Computed values

## AlTiN<sub>2</sub> in No. 166
r²SCAN results
r2SCAN Fermi-surface spread of the superconducting gap Δ<sub>k</sub>, including any spin-orbit correction: 37 %
clean-limit London penetration depth: 46 nm
intrinsic coherence length ξ<sub>0</sub> (r²SCAN, SOC-corrected where applicable): 215 nm
λ⟨ω²⟩ (r2SCAN, with any SOC correction): 909 meV²
ω<sub>log</sub> (r2SCAN, with any SOC correction): 35.2 meV

## ZrRh in No. 63
r²SCAN results
r2SCAN Fermi-surface spread of the superconducting gap Δ<sub>k</sub>, including any spin-orbit correction: 74 %
clean-limit λ<sub>L</sub> (r2SCAN, SOC-corrected where applicable): 55 nm
intrinsic coherence length ξ<sub>0</sub> (r²SCAN, SOC-corrected where applicable): 274 nm
λ⟨ω²⟩ (r2SCAN, with any SOC correction): 131 meV²
electron-phonon-coupling-weighted log-average phonon energy: 12.9 meV

## Ho2Ga3Si in Pmm2
r²SCAN results
r2SCAN Fermi-surface spread of the superconducting gap Δ<sub>k</sub>, including any spin-orbit correction: 35 %
clean-limit λ<sub>L</sub> (r2SCAN, SOC-corrected where applicable): 60 nm
intrinsic coherence length ξ<sub>0</sub> (r²SCAN, SOC-corrected where applicable): 428 nm
λ⟨ω²⟩ (r2SCAN, with any SOC correction): 112 meV²
ω<sub>log</sub> (r2SCAN, with any SOC correction): 7.7 meV

## Th3P4-type La<sub>3</sub>S<sub>4</sub>
r²SCAN results
r2SCAN Fermi-surface spread of the superconducting gap Δ<sub>k</sub>, including any spin-orbit correction: 14 %
clean-limit λ<sub>L</sub> (r2SCAN, SOC-corrected where applicable): 151 nm
intrinsic coherence length ξ<sub>0</sub> (r²SCAN, SOC-corrected where applicable): 5 nm
λ⟨ω²⟩ (r2SCAN, with any SOC correction): 360 meV²
electron-phonon-coupling-weighted log-average phonon energy: 11.7 meV

## body-centered tetragonal In
r²SCAN results
r2SCAN Fermi-surface spread of the superconducting gap Δ<sub>k</sub>, including any spin-orbit correction: 36 %
clean-limit λ<sub>L</sub> (r2SCAN, SOC-corrected where applicable): 27 nm
intrinsic coherence length ξ<sub>0</sub> (r²SCAN, SOC-corrected where applicable): 230 nm
λ⟨ω²⟩ (r2SCAN, with any SOC correction): 52 meV²
ω<sub>log</sub> (r2SCAN, with any SOC correction): 5.0 meV

## Y<sub>3</sub>InN<sub>2</sub> in No. 194
r²SCAN results
r2SCAN Fermi-surface spread of the superconducting gap Δ<sub>k</sub>, including any spin-orbit correction: 239 %
clean-limit London penetration depth: 63 nm
intrinsic coherence length ξ<sub>0</sub> (r²SCAN, SOC-corrected where applicable): 458 nm
λ⟨ω²⟩ (r2SCAN, with any SOC correction): 253 meV²
ω<sub>log</sub> (r2SCAN, with any SOC correction): 10.8 meV

## La<sub>3</sub>ZnO in No. 74
r²SCAN results
r2SCAN Fermi-surface spread of the superconducting gap Δ<sub>k</sub>, including any spin-orbit correction: 64 %
clean-limit λ<sub>L</sub> (r2SCAN, SOC-corrected where applicable): 88 nm
intrinsic coherence length ξ<sub>0</sub> (r²SCAN, SOC-corrected where applicable): 114 nm
λ⟨ω²⟩ (r2SCAN, with any SOC correction): 142 meV²
ω<sub>log</sub> (r2SCAN, with any SOC correction): 7.5 meV

## Sc<sub>3</sub>Mg<sub>2</sub>Zr in No. 123
r²SCAN results
r2SCAN Fermi-surface spread of the superconducting gap Δ<sub>k</sub>, including any spin-orbit correction: 191 %
clean-limit λ<sub>L</sub> (r2SCAN, SOC-corrected where applicable): 73 nm
intrinsic coherence length ξ<sub>0</sub> (r²SCAN, SOC-corrected where applicable): 780 nm
λ⟨ω²⟩ (r2SCAN, with any SOC correction): 133 meV²
electron-phonon-coupling-weighted log-average phonon energy: 15.5 meV

## Zr<sub>9</sub>TiIn<sub>2</sub> in No. 123
r²SCAN results
r2SCAN Fermi-surface spread of the superconducting gap Δ<sub>k</sub>, including any spin-orbit correction: 39 %
clean-limit London penetration depth: 94 nm
intrinsic coherence length ξ<sub>0</sub> (r²SCAN, SOC-corrected where applicable): 53 nm
λ⟨ω²⟩ (r2SCAN, with any SOC correction): 177 meV²
ω<sub>log</sub> (r2SCAN, with any SOC correction): 14.2 meV

## Ti<sub>5</sub>CN<sub>4</sub> in No. 166
r²SCAN results
r2SCAN Fermi-surface spread of the superconducting gap Δ<sub>k</sub>, including any spin-orbit correction: 40 %
clean-limit λ<sub>L</sub> (r2SCAN, SOC-corrected where applicable): 39 nm
intrinsic coherence length ξ<sub>0</sub> (r²SCAN, SOC-corrected where applicable): 65 nm
λ⟨ω²⟩ (r2SCAN, with any SOC correction): 1255 meV²
electron-phonon-coupling-weighted log-average phonon energy: 35.6 meV

## Ga<sub>3</sub>S<sub>4</sub> in No. 227
r²SCAN results
r2SCAN Fermi-surface spread of the superconducting gap Δ<sub>k</sub>, including any spin-orbit correction: 36 %
clean-limit λ<sub>L</sub> (r2SCAN, SOC-corrected where applicable): 58 nm
intrinsic coherence length ξ<sub>0</sub> (r²SCAN, SOC-corrected where applicable): 400 nm
λ⟨ω²⟩ (r2SCAN, with any SOC correction): 320 meV²
ω<sub>log</sub> (r2SCAN, with any SOC correction): 17.7 meV
depairing current density J<sub>d</sub> of the defect-free crystal: 7.4 MA/cm²

## In2Ti5N3 in R-3m
r²SCAN results
r2SCAN Fermi-surface spread of the superconducting gap Δ<sub>k</sub>, including any spin-orbit correction: 110 %
clean-limit λ<sub>L</sub> (r2SCAN, SOC-corrected where applicable): 85 nm
intrinsic coherence length ξ<sub>0</sub> (r²SCAN, SOC-corrected where applicable): 81 nm
λ⟨ω²⟩ (r2SCAN, with any SOC correction): 825 meV²
ω<sub>log</sub> (r2SCAN, with any SOC correction): 31.5 meV
depairing current density J<sub>d</sub> of the defect-free crystal: 17.3 MA/cm²